DFT results

formula & system & method & remark & mean distance from Si to 4 P neighbours (for the defect's Si, 64-site cell, one k-point) [Å] \\
\hline
InP & Cd–Si complex (CdIn–SiIn), charge state 0, Cs symmetry & HSE06 at r2SCAN's lattice & further local modes may be missing & 2.312 \\